Computed values

compound & space group & functional & result \\
\hline
MnHf$_{2}$TaN$_{5}$ & No. 36 & DFT-r2SCAN & theoretical minimum vertical gap between the valence and conduction bands 1.16 eV \\
C28H2O10N28S4 & P-1 & HSE06+D3 & theoretical minimum vertical gap between the valence and conduction bands 3.39 eV; density 1.86 g/cm3; energy relative to competing phases 476 meV per atom \\
Li$_{2}$HgZnI$_{4}$ & No. 121 & DFT-HSE06 & theoretical minimum vertical gap between the valence and conduction bands 3.03 eV; bandgap calculated with spin–orbit coupling (SOC) 3.02 eV \\
Cd$_{2}$BiBr & No. 33 & DFT-HSE06 & theoretical minimum vertical gap between the valence and conduction bands 0.73 eV \\
BaFe$_{2}$S$_{4}$ & No. 125 & DFT-HSE06 & theoretical minimum vertical gap between the valence and conduction bands 2.77 eV \\
(NO2)2Zr4(NO3)(PO4)2(OH)F10 & P1 & DFT-HSE06 & theoretical minimum vertical gap between the valence and conduction bands 4.19 eV; bandgap calculated with spin–orbit coupling (SOC) 4.18 eV \\
B$_{3}$AsP$_{2}$ & No. 44 & DFT-HSE06 & theoretical minimum vertical gap between the valence and conduction bands 2.56 eV \\
FeBeSi & No. 107 & DFT-HSE06 & theoretical minimum vertical gap between the valence and conduction bands 2.09 eV \\